First-principles data

* cluster of 4 In atoms on Pt(111), most stable configuration found, no reaction with the surface: r2SCAN+rVV10 (remark: this method missed its lab check; the program warned about an electronic state) per-atom dissociation energy of the supported cluster into isolated adatoms -0.10 eV, energy to remove one atom from the cluster as an isolated adatom -0.18 eV, E_b = (E_slab + n E_atom − E_cluster/slab)/n 4.07 eV, energy to split into supported clusters of 2 and 2 atoms -0.20 eV
* Co_n (n = 6) on an α-cristobalite SiO2(101) slab with 4.9 surface Si-H bonds per nm², most stable configuration found, no reaction with the surface: r2SCAN+rVV10 (remark: this method missed its lab check; rests on an intact structure that is metastable against reacting with the surface) per-atom dissociation energy of the supported cluster into isolated adatoms 2.22 eV, E_b = (E_slab + n E_atom − E_cluster/slab)/n 2.65 eV, energy to split into supported clusters of 4 and 2 atoms 3.21 eV, energy to split into supported clusters of 3 and 3 atoms 3.66 eV
* 3-atom Rh cluster adsorbed on Si(111) whose top Si atoms each carry one CH3, most stable configuration found, no reaction with the surface: r2SCAN+rVV10 (remark: this method missed its lab check; may include a change of the surface itself; an atom lies within the surface; the lowest form lies wholly beneath the top layer; the flat form may be barely stable, or a saddle; the flat form isn't level) per-atom dissociation energy of the supported cluster into isolated adatoms 0.65 eV, energy to remove one atom from the cluster as an isolated adatom 1.29 eV, E_form per atom (vs. bulk metal) 0.44 eV, E_b = (E_slab + n E_atom − E_cluster/slab)/n 5.35 eV
* 5-atom Nb cluster on the bare ZrN(100) surface, most stable configuration found, no reaction with the surface: RPBE (remark: the same calculation in r2SCAN+rVV10 missed its lab check) per-atom dissociation energy of the supported cluster into isolated adatoms 1.51 eV, E_form per atom (vs. bulk metal) 1.46 eV, E_b = (E_slab + n E_atom − E_cluster/slab)/n 4.93 eV, energy to split into supported clusters of 3 and 2 atoms 2.16 eV